{"formula": "hexagonal BiCs3F8", "sg": "P6_3mc, hexagonal", "xc": "DFT-r2SCAN", "Cs 5p orbital occupancy per atom": 5.9, "DOS-weighted average of E − E_VBM over occupied Cs 5p states [eV]": -5.54, "Bi 6s orbital occupancy per atom": 1.0, "DOS-weighted average of E − E_VBM over occupied Bi 6s states [eV]": -9.72, "Bi 6p orbital occupancy per atom": 0.8, "DOS-weighted average of E − E_VBM over occupied Bi 6p states [eV]": -5.12}
{"formula": "tetragonal GaRe4Ti5", "sg": "P4/mmm, tetragonal", "xc": "DFT-r2SCAN", "Ga 4p orbital occupancy per atom": 2.5, "barycentre of the filled part of the Ga 4p band referenced to the Fermi energy [eV]": -2.84}
{"formula": "orthorhombic Mo7Ta", "sg": "Pmmm, orthorhombic", "xc": "DFT-r2SCAN", "Ta 5d orbital occupancy per atom": 3.9, "barycentre of the filled part of the Ta 5d band referenced to the Fermi energy [eV]": -2.59, "Mo 4d orbital occupancy per atom": 5.2, "barycentre of the filled part of the Mo 4d band referenced to the Fermi energy [eV]": -2.80}
{"formula": "cubic CrFe7", "sg": "Fm-3m, cubic", "xc": "DFT-r2SCAN", "Cr 3d orbital occupancy per atom": 5.0, "barycentre of the filled part of the Cr 3d band referenced to the Fermi energy [eV]": -2.89, "Fe 3d orbital occupancy per atom": 6.7, "barycentre of the filled part of the Fe 3d band referenced to the Fermi energy [eV]": -2.76}
{"formula": "tetragonal perovskite O3SrZr", "xc": "DFT-r2SCAN", "Zr 4d orbital occupancy per atom": 1.8, "DOS-weighted average of E − E_VBM over occupied Zr 4d states [eV]": -2.66, "O 2p orbital occupancy per atom": 5.1, "DOS-weighted average of E − E_VBM over occupied O 2p states [eV]": -1.57}
{"formula": "L21 AlCo2Ta", "xc": "DFT-r2SCAN", "Co 3d orbital occupancy per atom": 7.9, "barycentre of the filled part of the Co 3d band referenced to the Fermi energy [eV]": -2.35, "Ta 5d orbital occupancy per atom": 4.1, "barycentre of the filled part of the Ta 5d band referenced to the Fermi energy [eV]": -3.14, "Al 3p orbital occupancy per atom": 2.6, "barycentre of the filled part of the Al 3p band referenced to the Fermi energy [eV]": -3.66}
{"formula": "tetragonal MnRh2Zn", "sg": "P4/mmm, tetragonal", "xc": "DFT-r2SCAN", "Mn 3d orbital occupancy per atom": 5.5, "barycentre of the filled part of the Mn 3d band referenced to the Fermi energy [eV]": -2.75, "Rh 4d orbital occupancy per atom": 8.6, "barycentre of the filled part of the Rh 4d band referenced to the Fermi energy [eV]": -2.39, "Zn 3d orbital occupancy per atom": 10, "barycentre of the filled part of the Zn 3d band referenced to the Fermi energy [eV]": -6.90}
{"formula": "rhombohedral Ag2Be2F7K", "sg": "R32, rhombohedral", "xc": "DFT-r2SCAN", "K 3p orbital occupancy per atom": 6.0, "DOS-weighted average of E − E_VBM over occupied K 3p states [eV]": -9.99, "Ag 4d orbital occupancy per atom": 9.9, "DOS-weighted average of E − E_VBM over occupied Ag 4d states [eV]": -0.78, "F 2p orbital occupancy per atom": 5.7, "DOS-weighted average of E − E_VBM over occupied F 2p states [eV]": -2.77}
{"formula": "monoclinic CCoGe2MnY2", "sg": "Cm, monoclinic", "xc": "DFT-r2SCAN", "Y 4d orbital occupancy per atom": 2.1, "Mn 3d orbital occupancy per atom": 5.7, "barycentre of the filled part of the Mn 3d band referenced to the Fermi energy [eV]": -2.67, "Co 3d orbital occupancy per atom": 7.8, "barycentre of the filled part of the Co 3d band referenced to the Fermi energy [eV]": -2.21, "Ge 4s orbital occupancy per atom": 1.4}
{"formula": "filled skutterudite Fe4P12Th", "xc": "DFT-r2SCAN", "P 3p orbital occupancy per atom": 3.4, "DOS-weighted average of E − E_VBM over occupied P 3p states [eV]": -4.38}
{"formula": "erniggliite (As2S6SnTl2)", "xc": "r²SCAN+rVV10", "As 4s orbital occupancy per atom": 1.7, "DOS-weighted average of E − E_VBM over occupied As 4s states [eV]": -10.61, "As 4p orbital occupancy per atom": 2.8, "S 3p orbital occupancy per atom": 4.5, "DOS-weighted average of E − E_VBM over occupied S 3p states [eV]": -2.35}
{"formula": "Ba8RhAg2", "sg": "C2/m", "xc": "r²SCAN+rVV10", "Ba 5p orbital occupancy per atom": 6.0, "barycentre of the filled part of the Ba 5p band referenced to the Fermi energy [eV]": -14.45, "Rh 4d orbital occupancy per atom": 9.1, "barycentre of the filled part of the Rh 4d band referenced to the Fermi energy [eV]": -2.11, "Ag 4d orbital occupancy per atom": 9.9, "barycentre of the filled part of the Ag 4d band referenced to the Fermi energy [eV]": -4.97}